First-principles data

Ca4YNi8Si2 (space group I41/a), (211) surface by RPBE -> adsorption energy of N by RPBE -0.87 eV